crystal	space group	system	method	remark	result
Al3Ir3Si	R-3m	-	DFT-r2SCAN	-	density of states within about 0.2 eV of the Fermi energy 0.419 states/eV per atom; Voigt–Reuss–Hill shear modulus 86.93 GPa; E_VRH 229.7 GPa; C11 355.1 GPa; C12 169.3 GPa; C13 130.3 GPa
InFeLu2	P4/mmm	lattice parameters set to Sc2FeIn values	DFT-r2SCAN	-	density of states within about 0.2 eV of the Fermi energy 0.367 states/eV per atom; average Fermi velocity 5.176 10⁵ m/s
MoZr4N5	R-3m	-	DFT-r2SCAN	-	density of states within about 0.2 eV of the Fermi energy 0.446 states/eV per atom
MnP-type MoAs	Pnma	+2.25% shear strain between [001] and [010]	DFT-PBEsol	-	density of states within about 0.2 eV of the Fermi energy 0.582 states/eV per atom; energy difference ΔE with respect to the unstrained lattice 1.900 meV atom⁻¹; shear stress 1.591 GPa
Ga2Zn2YLa	P-3m1	lattice parameters set to SrYZn2Ga2 values	MS1	-	density of states within about 0.2 eV of the Fermi energy 0.475 states/eV per atom
PtAg3Ga4	R3	-	DFT-r2SCAN	-	density of states within about 0.2 eV of the Fermi energy 0.362 states/eV per atom
Pt5Ge	Cmmm	-	optPBE-vdW	-	density of states within about 0.2 eV of the Fermi energy 0.894 states/eV per atom
Ag3Cl5	C2/m	-	DFT-r2SCAN	-	density of states within about 0.2 eV of the Fermi energy 0.308 states/eV per atom
Cu5Co3	P4/mmm	-	DFT-HSE06	-	density of states within about 0.2 eV of the Fermi energy 0.329 states/eV per atom; spin polarization near the Fermi level -45.94 %; maximum atom-resolved spin moment 2.149 μ_B
AlPt2Ti	P4/mmm	(001) in-plane biaxial strain of -2%	DFT-HSE06	-	density of states within about 0.2 eV of the Fermi energy 0.310 states/eV per atom; average Fermi velocity 6.465 10⁵ m/s; mean in-plane stress (negative in compression) -7.862 GPa
InHf3P	Cmcm	ε_[010] = +0.8%, uniaxial	DFT-HSE06	-	density of states within about 0.2 eV of the Fermi energy 0.512 states/eV per atom
β-ZrSi	-	ε_[001] = -2%, uniaxial	DFT-HSE06	-	density of states within about 0.2 eV of the Fermi energy 0.221 states/eV per atom; average Fermi velocity 5.795 10⁵ m/s; energy difference ΔE with respect to the unstrained lattice 4.259 meV atom⁻¹; σ (uniaxial, tension positive) -3.981 GPa
WMoGe2Si2	C2/m	at 2.5 GPa	DFT-r2SCAN	-	density of states within about 0.2 eV of the Fermi energy 0.089 states/eV per atom
ZnNi2Mo	P4/mmm	-	DFT-r2SCAN	-	density of states within about 0.2 eV of the Fermi energy 0.658 states/eV per atom; average Fermi velocity 3.874 10⁵ m/s
NbFeSr2O6	C2/m	-	PBEsol+SOC	not the ground state	density of states within about 0.2 eV of the Fermi energy 0.205 states/eV per atom; maximum atom-resolved spin moment 3.869 μ_B; maximum magnitude of the site-projected orbital moment 0.026 μ_B
TaFeBa2O6	P4/mmm	(001) in-plane biaxial strain of -1.6%	GAM	not the ground state	density of states within about 0.2 eV of the Fermi energy 0.186 states/eV per atom; spin polarization near the Fermi level -71.52 %; maximum atom-resolved spin moment 3.806 μ_B; energy difference ΔE with respect to the unstrained lattice 6.308 meV atom⁻¹; mean in-plane stress (negative in compression) -4.472 GPa